Computed values

Compound	Space group	System	Method	¹¹⁹Sn isomer shift [mm/s]
Sn₂Te₅	C2/m	-	r2SCAN+rVV10, calibrated	3.03
L12 Pt3Sn	Pm-3m	-	r2SCAN+rVV10, calibrated	1.38
Li₂S₃Sn₂	C2/m	-	r2SCAN+rVV10, calibrated	2.86
La3CuSnSe7	P63	-	r2SCAN+rVV10, calibrated	1.59
LiYPtSn	F-43m	element: Sn	r2SCAN+rVV10, calibrated	1.49
Pt6Cu5Sn	Immm	-	r2SCAN+rVV10, calibrated	1.20
As₃KSn₃	Pnma	-	r2SCAN+rVV10, calibrated	2.28